TiN(100) slab, bare before N was replaced by 3 F at 1.4 per nm², recoil ejection of TiF from the surface, 8.397 eV recoil of TiF as a whole along the outward surface normal, with 4 Ti-N and 1 Ti-F bonds to the surface and Ti 1.79 Å below the highest atom, 0.71 nm² cell, 0 K, single trajectory
functional: r²SCAN molecular dynamics
sum of the sphere-projected local magnetic moments on the TiF at 120.68 fs: 1.92 Bohr magnetons
sum of the sphere-projected local magnetic moments on the TiF at 151.56 fs: 1.96 Bohr magnetons